Simulation summary

{Lu12}[Al8](Al12)O48:Ce phosphor | ΔSCF with PBEsol | emission energy 2.530 eV
{Lu9Y3}[Sc8](Al12)O48:Ce | VASP (LDA) | emission energy 2.564 eV | vibrational width at 300 K 226 meV